Calculated properties

* Nb3SeI3Cl4 (No. 156): rev-vdW-DF2 magnetic moment per atom 0.00 Bohr magnetons per atom
* Ba2Pb(AsO4)2 (No. 166): DFT-PBEsol magnetic moment per atom 0.00 Bohr magnetons per atom
* CeNi4Al (No. 65): DFT (r2SCAN) (remark: the magnetic order is undecided) magnetic moment per atom 0.06 Bohr magnetons per atom
* GdCl3 (No. 12): r²SCAN+rVV10 magnetic moment per atom 0.00 Bohr magnetons per atom; vs experiment: GdCl3 (P63/m): saturation moment per atom 1.75 μB